gas-phase dissociative ionization e⁻ + Al(OMe) → Al⁺ + OCH3 + 2 e⁻ / ωB97M-V//ωB97X-D3(BJ) (remark: not checked against measurements) / minimum energy thermochemically required for the reaction at 0 K: 10.73 eV
the gas-phase ion-pair formation e⁻ + Ta(NMe2)4 → Ta(NMe2)3⁺ + NMe2⁻ + e⁻ / PBE0-D3(BJ)//ωB97X-D3(BJ) (remark: not checked against measurements) / minimum energy thermochemically required for the reaction at 0 K: 8.01 eV
gas-phase electron-impact dissociative ionization CHFClBr + e⁻ → Br⁺ + CHFCl + 2e⁻ / CCSD(T)//ωB97X-D3(BJ) / minimum energy thermochemically required for the reaction at 0 K: 14.40 eV
gas-phase electron-impact dissociative ionization CFCl₂I + e⁻ → F⁺ + CCl₂I + 2e⁻ / B2GP-PLYP-D3(BJ)//ωB97X-D3(BJ) (remark: this method's mean absolute error is over its lab check's limit) / minimum energy thermochemically required for the reaction at 0 K: 21.67 eV
gas-phase electron-impact dissociative ionization WF₃(NH₂) + e⁻ → NH₂⁺ + WF₃ + 2e⁻ / CCSD(T)//ωB97X-D3(BJ) (remark: not checked against measurements; a ground state's spin is unsure) / minimum energy thermochemically required for the reaction at 0 K: 14.94 eV
gas-phase dissociative electron attachment e⁻ + GeMe(CF3) → Ge(CF3)⁻ + CH3 / ωB97M-V//ωB97X-D3(BJ) (remark: not checked against measurements) / minimum energy thermochemically required for the reaction at 0 K: 1.15 eV
the gas-phase dissociative ionization e⁻ + PtCl2(CO)2 → PtCl(CO)2⁺ + Cl + 2 e⁻ / B2GP-PLYP-D3(BJ)//ωB97X-D3(BJ) (remark: not checked against measurements) / minimum energy thermochemically required for the reaction at 0 K: 11.79 eV
the gas-phase dissociative ionization e⁻ + ZrCp(OH)3 → ZrCp(OH)2⁺ + OH + 2 e⁻ / B2GP-PLYP-D3(BJ)//ωB97X-D3(BJ) (remark: not checked against measurements) / minimum energy thermochemically required for the reaction at 0 K: 10.97 eV
the gas-phase dissociative ionization e⁻ + GaH3(SMe2) → GaH3 + Me2S⁺ + 2 e⁻ / CCSD(T)//ωB97X-D3(BJ) (remark: not checked against measurements) / minimum energy thermochemically required for the reaction at 0 K: 9.38 eV
gas-phase DEA channel AlBr₃(py) + e⁻ → Br⁻ + AlBr₂(py), py: pyridine / ωB97M-V//ωB97X-D3(BJ) (remark: not checked against measurements) / minimum energy thermochemically required for the reaction at 0 K: 1.38 eV
gas-phase dissociative electron attachment e⁻ + BCl(NEtMe) → BCl⁻ + NEtMe / r²SCAN-D4//ωB97X-D3(BJ) (remark: not checked against measurements) / minimum energy thermochemically required for the reaction at 0 K: 3.63 eV
gas-phase dissociative ionization e⁻ + InMe2(SiCl3) → InMe2⁺ + SiCl3 + 2 e⁻ / r²SCAN-D4//ωB97X-D3(BJ) (remark: not checked against measurements) / minimum energy thermochemically required for the reaction at 0 K: 8.46 eV
gas-phase dissociative ionization e⁻ + HfCl2(NMe2)2 → HfCl(NMe2)2⁺ + Cl + 2 e⁻ / B2GP-PLYP-D3(BJ)//ωB97X-D3(BJ) (remark: not checked against measurements) / minimum energy thermochemically required for the reaction at 0 K: 11.44 eV
PH⁻ formation through loss of neutral SiH₃ in DEA to gaseous PH(SiH₃) / r²SCAN-D4//ωB97X-D3(BJ) (remark: not checked against measurements) / minimum energy thermochemically required for the reaction at 0 K: 1.76 eV
gas-phase dissociative electron attachment e⁻ + GaMe2(PH3) → GaMe(PH3) + CH3⁻ / r²SCAN-D4//ωB97X-D3(BJ) (remark: not checked against measurements) / minimum energy thermochemically required for the reaction at 0 K: 1.81 eV
gas-phase ion-pair formation e⁻ + InMe(nPr) → InMe⁻ + nPr⁺ (rearranged) + e⁻ / B2GP-PLYP-D3(BJ)//ωB97X-D3(BJ) (remark: not checked against measurements) / minimum energy thermochemically required for the reaction at 0 K: 7.94 eV